Q: What does rev-vdW-DF2//r²SCAN+rVV10 give for the reaction O-Co(C5H5)* + H2O → O-Co(OH)* + CpH (co-reactant's ligand exchange; following O-H* + CoCp2 → O-Co(C5H5)* + CpH; the grafted Co is bonded to two O of the surface) on monoclinic HfO2(-111) with hydroxyl coverages of 2.3 OH/nm² (terminal) and 2.3 OH/nm² (bridging) (1.31 nm² cell) (remark: r2SCAN+rVV10 missed its lab check on barriers; a spin crossing wasn't calculated; the barrier may be largely the molecule's release from another site)?
A: The forward reaction barrier from the adsorbed state is 1.11 eV, the saddle-point energy relative to the separated reactants is -0.06 eV, the reverse activation barrier measured from the adsorbed final state is 0.62 eV and the overall energy barrier including desorption (largest rise from any state to a later one) is 2.15 eV.

Q: What does HSE06-D3(BJ)//r²SCAN+rVV10 give for the etch step (*Ge)(*GeH)Ge(OH)2 + HF(g) → (*Ge)GeF(OH)2 + *GeH2 (HF breaking the Ge-Ge chain bond; once the site has reacted with 1 H2O) on Ge(110), with one H on each top Ge atom (1.36 nm² cell) (remark: r2SCAN+rVV10 missed its lab check on barriers; a higher saddle may lie on the way)?
A: The ΔE‡ relative to the adsorbed reactants is 1.94 eV, the relative TS energy (separated reactants = 0) is 1.36 eV and the back-reaction barrier is 0.97 eV.

Task: estimate the r²SCAN+rVV10 result for the reaction GeH4(g) → GeH3* + H* (dissociative adsorption; GeH3 goes to the In atom and H to the P atom) at the two atoms of one dimer (bare In and bare P) on clean InP(001)-2×4 with mixed dimers (2.77 nm² cell) (remark: this method missed its lab check on barriers).
Answer: barrier height ΔE‡ referenced to the adsorbed reactant state 0.97 eV, relative energy of the TS (separated reactants = 0) 0.64 eV, energy barrier in the reverse direction 1.54 eV and overall barrier height, max(Ej − Ei) over all states i and later states j 0.97 eV

Q: What does RPBE//r²SCAN+rVV10 give for the etch step (*N)2(*NH)SiCl + HCl(g) → (*N)(*NH)SiCl2 + *NH (HCl breaking the Si-N back bond (to *N)) on (0001) face of beta-Si3N4 bearing 6.0 chlorine atoms and 6.0 NH groups per square nanometer (1.50 nm² cell) (remark: r2SCAN+rVV10 missed its lab check on barriers; a higher saddle may lie on the way; the saddle covers only a later part of the step; the saddle may be that of another motion)?
A: The ΔE‡ relative to the adsorbed reactants is 3.31 eV and the relative TS energy (separated reactants = 0) is 3.34 eV.

Task: estimate the RPBE//r²SCAN+rVV10 result for the ligand transfer O* + CH3COCl → O-CO(CH3)* + Cl*, which hands Cl to a top Si atom (originally bonded to 4 O) on amorphous SiO2 (1.4 free OH per nm²) (1.45 nm² cell) (remark: not checked against measurements; a higher saddle may lie on the way; a lower path may exist; one patch of a glass that a learned potential made; the barrier may be largely the molecule's release from another site; the site is in a strained three-membered ring; the surface is metastable, as it has a lower form).
Answer: intrinsic barrier from the adsorbed state 1.79 eV, transition-state energy vs. reactants at infinite separation 1.67 eV and transition-state energy relative to the final state, ETS − EFS 2.06 eV

Task: estimate the rev-vdW-DF2//r²SCAN+rVV10 result for the etch step (*Si)2(*SiH)Si• + CH3F(g) → (*Si)2(*SiH)SiF + CH3(g) (the dangling bond taking F from CH3F) on Si(100)(2×1) with two H atoms per dimer (one on each Si) (1.18 nm² cell) (remark: r2SCAN+rVV10 missed its lab check on barriers; semilocal DFT tends to lower or remove radicals' barriers).
Answer: ΔE‡ relative to the adsorbed reactants 0.66 eV, relative TS energy (separated reactants = 0) 0.44 eV, E(TS) − E(adsorbed products) 1.34 eV and overall energy barrier (largest increase from any state to a subsequent one, including desorption) 0.66 eV

Q: What does RPBE//r²SCAN+rVV10 give for the reaction Ta(NMe2)5 → Ta(NMe2)4* + NMe2* (dissociative adsorption) on bare (101) surface of anatase TiO2 (1.16 nm² cell) (remark: r2SCAN+rVV10 missed its lab check on barriers; a lower path may exist; crowded by its periodic images)?
A: The forward reaction barrier from the adsorbed state is 0.94 eV, the saddle-point energy relative to the separated reactants is 2.74 eV, the reverse barrier height Eb,rev is 2.10 eV and the energetic span δE, max(Ej − Ei) with state j after state i is 2.74 eV.

Task: estimate the rev-vdW-DF2//r²SCAN+rVV10 result for the etch step H2O2(g) → H2O (near the surface, with no covalent bond to it) + O (on the site's neighbour Ge and a further Ge), with the surface's Ge-Ge parted (the first reaction of H2O2 near the Si-Ge back bond of (*Ge)(*GeH)(*Si)SiH) on (2×1)-reconstructed Si0.5Ge0.5(100) surface with each dimer atom terminated by one hydrogen atom (near the site: one Ge that starts bonded to Si at 2.40, Ge at 2.43, Ge at 2.45 and Ge at 2.45 Å, 1.22 nm² cell) (remark: r2SCAN+rVV10 missed its lab check on barriers; another bond may react more easily; one random arrangement of the alloy).
Answer: ΔE‡ relative to the adsorbed reactants 0.55 eV, relative TS energy (separated reactants = 0) 0.25 eV and overall barrier height (largest energy of any state relative to any preceding state) 0.55 eV

Q: What does RPBE//r²SCAN+rVV10 give for the ligand transfer F* + Zn(CH3)2 → CH3* + ZnF(CH3), which hands CH3 to a top Hf atom (originally bonded to 6 F) on (100) surface of HfF4 (1.52 nm² cell) (remark: r2SCAN+rVV10 missed its lab check on barriers; the saddle covers only part of the step; the saddle may be that of another motion)?
A: The intrinsic barrier from the adsorbed state is 0.23 eV, the transition-state energy vs. reactants at infinite separation is 0.51 eV, the reverse reaction barrier with the products still adsorbed is -0.02 eV and the overall barrier including desorption (largest rise from any state to a later one) is 1.26 eV.

Task: estimate the RPBE//r²SCAN+rVV10 result for the reaction Me* → CH2* + H* (ligand's decomposition on a metal; following CH4 → Me* + H) on bare Al(111) (1.10 nm² cell).
Answer: E_act 1.98 eV and reverse barrier height Eb,rev 0.86 eV

Task: estimate the rev-vdW-DF2//r²SCAN+rVV10 result for the reaction GaCl3(g) + NH2* → NH(GaCl2)* + HCl(g) (exchange with a surface group; the two bonds swap partners) at a surface In atom on otherwise clean InN(10-10) surface (a neighbouring N bears H, 1.61 nm² cell) (remark: not checked against measurements; a lower path may exist; no saddle was found; the surface rearranged as it relaxed).
Answer: forward reaction barrier from the adsorbed state 3.59 eV

Q: What does RPBE//r²SCAN+rVV10 give for the reaction WF6 → WF5* + F* (dissociative adsorption) on bare Cu2O(111) (1.24 nm² cell) (remark: r2SCAN+rVV10 missed its lab check on barriers; other bonds change too)?
A: The barrier height ΔE‡ referenced to the adsorbed reactant state is -0.05 eV, the relative energy of the TS (separated reactants = 0) is 0.08 eV, the energy barrier in the reverse direction is 0.27 eV and the overall barrier height, max(Ej − Ei) over all states i and later states j is 0.13 eV.